Calculated properties

A Te–vacancy defect pair (Te_As–v_As) in zincblende gallium(III) arsenide (net spin 1 μB at charge +1 and 0 μB at charge 0) was studied in HISS (remark: one charge is never the lowest (negative U); one vibration describes it poorly; from an extrapolated curve; such barriers missed their lab check, and real ones can be far lower), where its classical capture barrier from the configuration-coordinate curves (hole capture at charge 0) equals 0.00 eV and its Marcus capture barrier (hole capture at charge 0) equals 0.00 eV.
Within HISS, a missing Ti atom in rutile (titania) (net spin 1 μB at charge -1 and 0 μB at charge -2, in a metastable form at charge -2) (remark: one charge is never the lowest (negative U); depends on the cell's size; the host also self-traps holes; from an extrapolated curve; such barriers missed their lab check, and real ones can be far lower) is found to have a classical capture barrier from the configuration-coordinate curves (hole capture at charge -2) of 0.04 eV.
Within HISS, an O–vacancy defect pair (O_N–v_Ga) in wurtzite gallium(III) nitride (P6_3mc, No. 186) (net spin 1 μB at charge +1 and 2 μB at charge 0) (remark: the spin is unsure; may be a broken-symmetry spin state; the carrier's state changes on the way, so the curve is extrapolated; from an extrapolated curve; such barriers missed their lab check, and real ones can be far lower) is found to have a classical capture barrier from the configuration-coordinate curves (electron capture at charge +1) of 1.52 eV.
Within HSE, N on O's site in theta-Al2O3 (C2/m) (on the O site with 4 Al neighbours at a mean 1.93 Å, net spin 1 μB at charge 0 and 0 μB at charge -1, in a metastable form at charge 0) (remark: the carrier changes its orbital on the way; from an extrapolated curve; such barriers missed their lab check, and real ones can be far lower) is found to have a classical capture barrier from the configuration-coordinate curves (hole capture at charge -1) of 0.03 eV.
Within HISS, an In–O defect pair (In_Si–O_i) in silicon-I (net spin 0 μB at charge +1 and 1 μB at charge 0) (remark: such barriers missed their lab check, and real ones can be far lower) is found to have a classical capture barrier from the configuration-coordinate curves (hole capture at charge 0) of 0.02 eV and a Marcus capture barrier (hole capture at charge 0) of 0.02 eV.
Cr on the Al site in rhombohedral lanthanum aluminum oxide (R-3c, No. 167) (net spin 1 μB at charge +2 and 2 μB at charge +1) was studied in DD-r2SCAN (remark: a lower electronic state was found; such barriers missed their lab check, and real ones can be far lower), where its classical capture barrier from the configuration-coordinate curves (hole capture at charge +1) equals 0.03 eV and its Marcus capture barrier (hole capture at charge +1) equals 0.03 eV.
Y on the Si site in 4H-silicon carbide (P6_3mc, No. 186) (on the quasi-cubic site of Si, net spin 1 μB at charge 0 and 0 μB at charge -1) was studied in HSE (remark: such barriers missed their lab check, and real ones can be far lower), where its classical capture barrier from the configuration-coordinate curves (electron capture at charge 0) equals 2.32 eV, its Marcus capture barrier (electron capture at charge 0) equals 2.07 eV and its Marcus capture barrier (hole capture at charge -1) equals 0.07 eV.
Sb on the Hf site in HZO (HfZrO4) (Pc, No. 7) (net spin 0 μB at charge -3 and 1 μB at charge -4, in a metastable form at charge -4) was studied in HSE (remark: one charge is never the lowest (negative U); the same atoms are lower as another defect; from an extrapolated curve; such barriers missed their lab check, and real ones can be far lower), where its classical capture barrier from the configuration-coordinate curves (electron capture at charge -3) equals 0.34 eV and its Marcus capture barrier (electron capture at charge -3) equals 0.33 eV.
Bi on the Y site in cubic yttrium(III) oxide (Ia-3, No. 206) (on the Y site with 6 O neighbours at a mean 2.28 Å, net spin 0 μB at charge -2 and 1 μB at charge -3, in a metastable form at charge -3) was studied in HISS (remark: one charge is never the lowest (negative U); such barriers missed their lab check, and real ones can be far lower), where its classical capture barrier from the configuration-coordinate curves (electron capture at charge -2) equals 0.38 eV.
Within DD-r2SCAN, Co on the Mg site in cubic magnesia (MgO) (Fm-3m, No. 225) (net spin 0 μB at charge +1 and 1 μB at charge 0, in a metastable form at charge 0) (remark: the spin is unsure; a lower electronic state was found; a real capture probably passes through an excited state; from an extrapolated curve; such barriers missed their lab check, and real ones can be far lower) is found to have a classical capture barrier from the configuration-coordinate curves (electron capture at charge +1) of 1.87 eV.
Vanadium on the Ga site in zincblende gallium(III) phosphide (net spin 2 μB at charge 0 and 3 μB at charge -1) was studied in DD-r2SCAN (remark: from an extrapolated curve; such barriers missed their lab check, and real ones can be far lower), where its classical capture barrier from the configuration-coordinate curves (electron capture at charge 0) equals 0.40 eV.
Se on the O site in c-indium sesquioxide (net spin 0 μB at charge +4 and 1 μB at charge +3) was studied in DD-r2SCAN (remark: it has rearranged away from the named sites; one charge is never the lowest (negative U); from an extrapolated curve; such barriers missed their lab check, and real ones can be far lower), where its classical capture barrier from the configuration-coordinate curves (electron capture at charge +4) equals 0.11 eV and its Marcus capture barrier (electron capture at charge +4) equals 0.10 eV.
Within r²SCAN, a S–vacancy defect pair (S_O–v_O) in wurtzite zinc(II) oxide (net spin 1 μB at charge +1 and 0 μB at charge 0) (remark: one charge is never the lowest (negative U); such barriers missed their lab check, and real ones can be far lower) is found to have a classical capture barrier from the configuration-coordinate curves (electron capture at charge +1) of 0.00 eV, a Marcus capture barrier (electron capture at charge +1) of 0.00 eV, a classical capture barrier from the configuration-coordinate curves (hole capture at charge 0) of 0.04 eV and a Marcus capture barrier (hole capture at charge 0) of 0.04 eV.
Within HISS, interstitial O next to interstitial O in InGaZnO4 (P2/m) (with its cations ordered, net spin 1 μB at charge +1 and 0 μB at charge 0) (remark: one charge is never the lowest (negative U); the pair isn't bound at some charges; one vibration describes it poorly; the carrier changes its orbital on the way; such barriers missed their lab check, and real ones can be far lower) is found to have a classical capture barrier from the configuration-coordinate curves (electron capture at charge +1) of 0.34 eV, a Marcus capture barrier (electron capture at charge +1) of 0.20 eV and a Marcus capture barrier (hole capture at charge 0) of 0.05 eV.
Within HSE, the H interstitial in zincblende zinc(II) selenide (F-43m, No. 216) (net spin 0 μB at charge +1 and 1 μB at charge 0) (remark: a lower electronic state was found; one charge is never the lowest (negative U); one vibration describes it poorly; from an extrapolated curve; such barriers missed their lab check, and real ones can be far lower) is found to have a classical capture barrier from the configuration-coordinate curves (electron capture at charge +1) of 0.40 eV.
Within HSE, an Al–vacancy defect pair (Al_Ga–v_O) in β-gallia (C2/m, No. 12) (on the Ga site with 6 O neighbours at a mean 2.00 Å and the O site with 4 Ga neighbours at a mean 2.01 Å, net spin 0 μB at charge +2 and 1 μB at charge +1, in a metastable form at charge +1) (remark: one charge is never the lowest (negative U); it has rearranged away from the named sites; the pair isn't bound at some charges; the host also self-traps holes; such barriers missed their lab check, and real ones can be far lower) is found to have a classical capture barrier from the configuration-coordinate curves (hole capture at charge +1) of 1.52 eV.
Within HSE, Sb on the La site in hexagonal lanthanum(III) oxide (net spin 0 μB at charge 0 and 1 μB at charge -1) (remark: one charge is never the lowest (negative U); the host also self-traps holes; such barriers missed their lab check, and real ones can be far lower) is found to have a classical capture barrier from the configuration-coordinate curves (hole capture at charge -1) of 1.65 eV.
Pd on the Zr site in baddeleyite (zirconium oxide) (net spin 1 μB at charge -1 and 0 μB at charge -2, in a metastable form at charge -1) was studied in HISS (remark: the carrier changes its orbital on the way; the host also self-traps holes; from an extrapolated curve; such barriers missed their lab check, and real ones can be far lower), where its classical capture barrier from the configuration-coordinate curves (hole capture at charge -2) equals 0.41 eV.
A Sc–vacancy defect pair (Sc_Hf–v_O) in m-hafnium dioxide (on the O site with 3 Hf neighbours at a mean 2.08 Å, net spin 1 μB at charge 0 and 0 μB at charge -1, in a metastable form at charge -1) was studied in HSE (remark: such barriers missed their lab check, and real ones can be far lower), where its classical capture barrier from the configuration-coordinate curves (electron capture at charge 0) equals 0.01 eV and its Marcus capture barrier (electron capture at charge 0) equals 0.01 eV.
Within HSE, a P–vacancy defect pair (P_Si–v_N) in beta-silicon nitride (on the N site with 3 Si neighbours at a mean 1.74 Å, net spin 1 μB at charge +1 and 0 μB at charge 0) (remark: one charge is never the lowest (negative U); such barriers missed their lab check, and real ones can be far lower) is found to have a classical capture barrier from the configuration-coordinate curves (hole capture at charge 0) of 0.15 eV and a Marcus capture barrier (hole capture at charge 0) of 0.08 eV.
A missing S atom in zincblende zinc(II) sulfide (F-43m, No. 216) (net spin 0 μB at charge +2 and 1 μB at charge +1) was studied in HSE (remark: one charge is never the lowest (negative U); from an extrapolated curve; such barriers missed their lab check, and real ones can be far lower), where its classical capture barrier from the configuration-coordinate curves (electron capture at charge +2) equals 0.06 eV and its classical capture barrier from the configuration-coordinate curves (hole capture at charge +1) equals 0.20 eV.
Within r²SCAN, a Sn–vacancy defect pair (Sn_Si–v_Si) in quartz (silicon dioxide) (P3_221, No. 154) (net spin 0 μB at charge 0 and 1 μB at charge -1) (remark: a lower electronic state was found; the same atoms are lower as another defect; the carrier changes its orbital on the way; one vibration describes it poorly; from an extrapolated curve; such barriers missed their lab check, and real ones can be far lower) is found to have a classical capture barrier from the configuration-coordinate curves (electron capture at charge 0) of 0.29 eV.
Ti on the Al site in wurtzite aluminum nitride (net spin 1 μB at charge 0 and 2 μB at charge -1) was studied in HSE (remark: such barriers missed their lab check, and real ones can be far lower), where its classical capture barrier from the configuration-coordinate curves (electron capture at charge 0) equals 0.00 eV and its Marcus capture barrier (electron capture at charge 0) equals 0.00 eV.
Within HSE, Ge on Zn's site in ZnTe (F-43m) (net spin 0 μB at charge +2 and 1 μB at charge +1) (remark: such barriers missed their lab check, and real ones can be far lower) is found to have a classical capture barrier from the configuration-coordinate curves (electron capture at charge +2) of 1.59 eV, a Marcus capture barrier (electron capture at charge +2) of 1.50 eV, a classical capture barrier from the configuration-coordinate curves (hole capture at charge +1) of 0.05 eV and a Marcus capture barrier (hole capture at charge +1) of 0.04 eV.